crystal  space group  system  theory  remark  result
cubic BAs  F-43m  antiphase boundary with (110) as its boundary plane, with in-plane displacement from the ideal configuration, normal strain ε⊥ = +3%, including work against constant σ⊥  PBEsol on r²SCAN geometries  not checked against measurements  fault energy per unit area 275 mJ/m²
MoP  P-6m2  interstitial Al  optB86b-vdW on r²SCAN geometries  not checked against measurements  E_sol(Al) vs. bulk Al 4.59 eV
α-cristobalite SiO2(101) with 4.9 Q3 silanols (single Si-OH) per nm²  -  reaction O-AlMe2* → O-Al(CH2)* + CH4 (hydrogen transfer between ligands; following O-H* + AlMe3 → O-AlMe2* + CH4; the grafted Al is bonded to one O and one OH of the surface), 1.63 nm² slab cell  RPBE//r²SCAN+rVV10  not checked against measurements; other bonds change too  reaction energy to the separated products -1.09 eV; reaction energy to the adsorbed products, before desorption -0.97 eV; desorption energy of the gaseous product -0.12 eV
polar o-HfO2 co-doped on the cation sublattice with La (6.25%) and Nb (6.25%)  -  (001) film, -2% biaxial strain, Hf28La2Nb2O64 SQS cell, single domain, axis 1 = long axis, axis 3 ∥ P (fluorite reference)  LDA  not checked against measurements  elastic modulus C44 92 GPa; elastic modulus C55 100 GPa; elastic modulus C66 147 GPa
amorphous Al2O3  -  one Ar atom, at one cell's bottleneck, in a ring of 5 Al and 5 O atoms, centred 1.87 Å from the nearest atom of the undisturbed glass, closest contact Ar to O 2.41 Å  rev-vdW-DF2 on r²SCAN+rVV10 geometries  not checked against measurements; a learned potential made the glass; bonds of the glass change  Ea for permeation (highest transition state on the easiest route through the glass vs. the free gas) 5.18 eV; activation energy for diffusion, from the most stable site to the top of the easiest path through the glass 4.23 eV
B-Ta2O5  C2/c  Cu_{i}  r²SCAN with HSE06 band edges  a lower state may be missing; such peaks were too low in GaN  vertical emission energy for radiative hole capture by the +1 state 1.31 eV
amorphous In-Ga oxide (In:Ga = 2:1)  -  Ga atom (bonded to 5 O; 2.93 Å from the defect) at interstitial H (charge +1; as a hydroxyl; nearest metals In at 2.4 Å, In at 2.6 Å, In at 2.7 Å, In at 2.7 Å and Ga at 2.9 Å)  LAK on r²SCAN geometries  such values missed their lab check; a learned potential made the glass  ⁷¹Ga quadrupolar coupling constant C_Q 12.1 MHz
zeta-Nb2O5  -  In_{Nb}  r²SCAN  -  Q_Bader(In), q = 0 2.06 e; Q_Bader(In), q = -2 2.07 e
bare Ru(0001)  -  reaction MoO2Cl2 → MoO2Cl* + Cl* at a full inhibitor layer of acetylacetone (enol) (bound by Hacac → C5H7O2* + ½ H2; 2.5 per nm²), 1.57 nm² cell, gas at 10 Pa  transition-state theory on r²SCAN+rVV10  not checked against measurements; from a constrained structure, not a true saddle; other bonds change too; the product can fall back, so it assumes a further step that takes 1 s; the top may be a constrained point on the way into the layer; with estimated vibrations  log10 of the net turnover frequency in s⁻¹ at 250 °C, neglecting competing reactions -6.4; log10 of the net turnover frequency in s⁻¹ at 400 °C, neglecting competing reactions -8.0; log10 of the net turnover frequency in s⁻¹ at 550 °C, neglecting competing reactions -9.0
gas-phase reaction GaH2(OMe) → GaH + MeOH  -  -  CCSD(T)//PBE0-D3(BJ)  not checked against measurements  reaction enthalpy at 298 K 123.5 kJ mol⁻¹
reaction Al(N(CH3)2)(CH3)2* → Al(N(CH3)2)(CH3)* + CH3* on Mo(321)  -  -  optB88-vdW//rev-vdW-DF2  the same calculation in rev-vdW-DF2 missed its lab check  intrinsic activation energy of the surface step, from the adsorbed reactant 0.07 eV; TS energy vs. gas-phase reactant -2.90 eV
amorphous indium gallium zinc oxide with an atomic ratio of In:Ga:Zn = 1:1:4  -  In atom (bonded to 5 O; 2.74 Å from the defect) at interstitial H (charge -1; as a hydroxyl; nearest metals Zn at 2.4 Å, Zn at 2.6 Å, Zn at 2.6 Å, Ga at 2.7 Å and In at 2.7 Å)  r²SCAN  such values missed their lab check, which had only other elements; a learned potential made the glass; the structure isn't a minimum in HSE06; it may ionize in a larger cell; metals trap two of the electrons, and in HSE06 such forms are almost never as stable as charge +1  ¹¹⁵In quadrupolar coupling constant C_Q -143 MHz; asymmetry ηQ of the quadrupole coupling tensor 0.53
amorphous Ga2O3  -  O atom (bonded to 3 Ga; 3.54 Å from the defect) (the lower in coupling of 2 such) at interstitial H (charge +1; as a hydroxyl; nearest metals Ga at 2.4 Å, Ga at 2.5 Å, Ga at 2.8 Å, Ga at 3.3 Å and Ga at 3.3 Å)  LAK on r²SCAN geometries  such values missed their lab check; a learned potential made the glass; includes a lasting rearrangement of the glass  oxygen-17 quadrupolar coupling C_Q 3.30 MHz
amorphous indium gallium zinc oxide with an atomic ratio of In:Ga:Zn = 5:1:6  -  O atom (bonded to 3 In and 1 Zn; 2.64 Å from the defect) at interstitial H (charge -1; as H on metal; nearest metals In at 1.9 Å, Zn at 1.9 Å, Zn at 2.4 Å, In at 2.5 Å and Ga at 3.2 Å)  LAK on r²SCAN geometries  such values missed their lab check; a learned potential made the glass; usually not the lowest form at this charge; the sign means little, as η is near 1  oxygen-17 quadrupolar coupling C_Q -2.47 MHz
GeSi3  P-4m2  As on Si's site, an ordered alloy, on the 2g site with 2 Si + 2 Ge neighbours at a mean 2.38 Å  HSE06  a less sure level; may be too deep; this method missed its lab check  (1+/0) level relative to the valence band maximum 0.84 eV; (1+/0) level's depth below the conduction band minimum 0.09 eV
gas-phase ion-pair formation e⁻ + Sn(allyl)Cl3 → Sn(allyl)Cl2⁺ (rearranged) + Cl⁻ + e⁻  -  -  ωB97M-V//ωB97X-D3(BJ)  not checked against measurements  thermochemical threshold at 0 K 7.18 eV